First-principles data

| Crystal | Symmetry | Theory | Remark | Result |
|---|---|---|---|---|
| GaSc2F9 | P-3m1, No. 164 | DFT-HSE06 | - | computed band gap Eg 9.08 eV |
| Cu4Rh2La3 | C2/m, No. 12 | DFT-r2SCAN | - | N_5d(EF) of La in states/(eV·La atom) 0.61; N_4f(EF) of La in states/(eV·La atom) 0.049; N_4d(EF) of Rh in states/(eV·Rh atom) 0.35; N_3d(EF) of Cu in states/(eV·Cu atom) 0.095 |
| La3IrPt2Ga3 | P-62m | DFT-r2SCAN | - | shortest Ir–Ga bond length 2.66 Å; shortest Pt–Ga bond length 2.92 Å; shortest La–Ir bond length 3.02 Å |
| Y2CaO2 | I4/mmm, No. 139 | r2SCAN+rVV10 | - | visible light transmission (VLT) through a 10 nm film 75 %; spectral extent of optical hyperbolicity 0.29 eV; average interband ε₂ between 800 and 2500 nm 6.1 |
| Zn5Te4Se | P3m1, No. 156 | r2SCAN shifted to the HSE06 gap + SOC | - | ordinary index no at 589 nm (E ⊥ c) 2.88; nc(589 nm) 2.93 |
| MoV2K3O8 | P-3m1, No. 164 | r2SCAN+U | - | Weiss temperature θW -92 K |
| C15H18O2S | P2_1, No. 4 | r2SCAN+rVV10 | - | average atomic basin volume of carbon from Bader analysis 10.0 Å3; average atomic basin volume of hydrogen from Bader analysis 6.5 Å3; average atomic basin volume of oxygen from Bader analysis 15.3 Å3; average atomic basin volume of sulfur from Bader analysis 25.5 Å3 |
| Sn3Tb5Li | P6_3/mcm, No. 193 | DFT-r2SCAN | - | average net Bader charge per Li atom 0.84 e; average net Bader charge per Tb atom 1.15 e; average net Bader charge per Sn atom -2.19 e |
| ZnIr3Y2Si4 | P-4m2, No. 115 | DFT-r2SCAN | - | computed band gap Eg 0.00 eV |
| WV5Si2 | P-4m2, No. 115 | DFT-r2SCAN | - | compression modulus 222 GPa |
| Gd3BO3S3 | P-1, No. 2 | DFT-r2SCAN | - | stiffness coefficient c24 -14.0 GPa; stiffness coefficient c25 7.6 GPa; stiffness coefficient c26 4.4 GPa; stiffness coefficient c34 -1.5 GPa; stiffness coefficient c35 5.9 GPa; stiffness coefficient c36 -3.4 GPa |
| VTiO4 | P2_1/c, No. 14 | r2SCAN+U | - | effective mass of electrons 1.30 m_e |
| BaPu(PO4)2 | C2/m | r2SCAN+U | - | width of the fully spin-polarized energy window below the VBM 0.34 eV; energy separation between the spin-up and spin-down conduction band minima 0.94 eV |
| Ba3CoC4 | C2/m | DFT-r2SCAN | metallic, and in good metals electrons carry most of the heat | bulk-to-shear modulus ratio 2.41; P-wave velocity VP 3.60 km/s; shear sound velocity 1.86 km/s; average sound speed v_avg 2.08 km/s; Debye temperature θD 224 K; minimum phonon thermal conductivity 0.53 W m⁻¹ K⁻¹ |
| Al7Au2Y3 | Cmmm, No. 65 | DFT-r2SCAN | - | spectral reflectance R(λ) at 450 nm 51 %; spectral reflectance R(λ) at 550 nm 52 %; spectral reflectance R(λ) at 633 nm 50 %; spectral reflectance R(λ) at 650 nm 51 % |
| LiBiP2Se6 | R-3 | r2SCAN+rVV10 | - | average net Bader charge per Li atom 0.89 e; average net Bader charge per Bi atom 1.14 e; average net Bader charge per P atom 0.42 e; average net Bader charge per Se atom -0.48 e |
| Sr4Hf3ZrO12 | P-1 | DFT-r2SCAN | - | stiffness coefficient c24 0.8 GPa; stiffness coefficient c25 0.0 GPa; stiffness coefficient c26 -0.1 GPa; stiffness coefficient c34 1.2 GPa; stiffness coefficient c35 0.1 GPa; stiffness coefficient c36 -0.2 GPa |
| C17H13N3O2S | P-1, No. 2 | DFT-HSE06 | - | computed minimum direct band gap 3.44 eV; computed band gap in the presence of spin-orbit coupling 3.28 eV |
| Au4Pd4Hf | I4/mmm, No. 139 | DFT-HSE06 | - | computed band gap Eg 0.00 eV |
| BiCaSrF2 | I4mm, No. 107 | DFT-r2SCAN | - | computed band gap in the presence of spin-orbit coupling 0.00 eV |
| Rb3HPo | Pm-3m, No. 221 | r2SCAN+rVV10 | - | average atomic basin volume of rubidium from Bader analysis 30.3 Å3; average atomic basin volume of hydrogen from Bader analysis 15.9 Å3; average atomic basin volume of polonium from Bader analysis 71.0 Å3 |
| Al2PdHf | P4/mmm, No. 123 | DFT-r2SCAN | - | ρλ along the worst axis 16.2 ×10⁻¹⁶ Ω m² |
| CoZnSn | Cmcm | DFT-r2SCAN | - | Fermi-level DOS including spin-orbit effects 0.22 per eV per atom |
| Mn4VTa3 | P4/mmm, No. 123 | DFT-r2SCAN | - | site-resolved magnetic moment (V) -1.88 Bohr magnetons |